DFT results

RbLiCoSe2 [#119]; HSE06 (remark: not the ground state); total magnetic moment per atom 0.60 μB per atom
Co2Pd2Cu [#107]; r²SCAN; total magnetic moment per atom 0.83 μB per atom